| formula | space group | case | theory | result | measured |
|---|---|---|---|---|---|
| AgAl3Sb2Te2 | Pmc21 | - | r2SCAN+rVV10 | density 4.80 g/cm³; energy above competing phases 13 meV/atom; cohesive energy 3.43 eV/atom | - |
| CuAuSiTe3 | P21 | - | DFT-r2SCAN | density 6.72 g/cm³; energy above competing phases 67 meV/atom; cohesive energy 3.19 eV/atom | - |
| tetragonal VWO4 | P-421m | - | r2SCAN+U | density 7.56 g/cm³; energy above competing phases 8 meV/atom | - |
| cubic Cu3WO6 | Ia-3 | - | r2SCAN+U | density 7.18 g/cm³; energy above competing phases 67 meV/atom | Cu3WO6 (Pa-3): density = 6620 kg/m³ |
| hexagonal HgGa2S2 | P-6m2 | - | DFT-r2SCAN | density 5.42 g/cm³; energy above competing phases 25 meV/atom; cohesive energy 2.99 eV/atom | - |
| Ti3Nb2C3N2 | R3m | - | DFT-r2SCAN | density 6.34 g/cm³; energy above competing phases 6 meV/atom; cohesive energy 7.18 eV/atom; states at Fermi level 0.13 per eV per atom | - |
| orthorhombic Sr2AgN | Cmcm | - | DFT-r2SCAN | density 5.10 g/cm³; energy above competing phases 10 meV/atom; cohesive energy 3.34 eV/atom; states at Fermi level 0.09 per eV per atom | - |
| wurtzite boron arsenide | - | - | DFT-r2SCAN | density 5.20 g/cm³; energy above competing phases 30 meV/atom; cohesive energy 4.62 eV/atom | BAs (zincblende, F-43m): density = 5.22 g/cm³ (300 K) |
| orthorhombic Ta2Nb4InSn | Pmmm | - | DFT-PBEsol | density 11.02 g/cm³; energy above competing phases 59 meV/atom; states at Fermi level 1.28 per eV per atom | - |
| cubic ZnCoAl4O8 | F-43m | - | r2SCAN+U | density 4.51 g/cm³; energy above competing phases 1 meV/atom | - |
| tetragonal Cu2HgO4 | I41/a | NM calculation | r2SCAN+U | density 8.38 g/cm³ | - |
| InW2O6 | Fm-3m | - | r2SCAN+rVV10 | density 8.25 g/cm³; energy above competing phases 130 meV/atom; cohesive energy 6.06 eV/atom; states at Fermi level 0.32 per eV per atom | - |